First-principles data

Dion–Jacobson layered perovskite RbCa2Ta3O10
functional: HSE06 hybrid DFT
net magnetization: 0.00 Bohr magnetons per atom

ZrSi2-type LuGe2
functional: r2SCAN meta-GGA
calculated density: 8.88 g cm⁻³
E_hull (compound itself excluded from the hull): 8 meV atom⁻¹
energy of cohesion: 4.62 eV/atom
DOS at EF: 0.38 per eV per atom